DFT results

According to r2SCAN, Ge on Si's site in diamond cubic Si [Fd-3m] (in its lowest form at each charge) has a triply degenerate eigenvalue of the elastic dipole tensor (q = 0, > 0 for dilatation of the crystal) of 1.3 eV.